First-principles data

Calculations on a C atom (in a molecule with no bond to the surface; bonded to H, 2 C and Ru; C-C 1.41 to 1.42 Å, C-Ru 2.22 Å; one of 6 alike) of intact adsorbed (benzene)(1,3-cyclohexadiene)ruthenium on α-cristobalite SiO2(101) with 4.9 single silanols per nm² (coverage 0.61 per nm²) with r2SCAN ΔSCF on r2SCAN+rVV10 geometries (remark: not checked against measurements) yield a core-level C 1s binding-energy shift (relative to C bonded to H, 2 C and Ru in gaseous Ru(C6H6)(chd), 1.41, 1.42 and 2.24 Å from its heavy neighbours) of 0.10 eV, an initial-state part of the C 1s shift (relative to C bonded to H, 2 C and Ru in gaseous Ru(C6H6)(chd), 1.41, 1.42 and 2.24 Å from its heavy neighbours) of 0.60 eV and a final-state (screening) part of the C 1s shift (relative to C bonded to H, 2 C and Ru in gaseous Ru(C6H6)(chd), 1.41, 1.42 and 2.24 Å from its heavy neighbours) of -0.50 eV.